Calculated properties

SevenNet-0 (machine-learned potential) predicts that Zr₃Sn₃N₈ in R3̄m has a lowest optical phonon at the zone centre (negative if imaginary) of 93.34 cm⁻¹.
DFT-PBEsol gives ordered In₀.₅GaAl₀.₅Se₃ in R3 (-1.6% biaxial strain in the (0001) plane) (remark: doubtful) a density of states within about 0.2 eV of the Fermi level of 0.011 states/eV per atom.
DFT-HSE06 predicts that Sc₃C₂Cl in P3̄m1 has a theoretical smallest direct gap of 1.309 eV.
DFT-PBE gives half-Heusler ErNiSb in F-43m a magnetic moment of 0.94 μB/atom.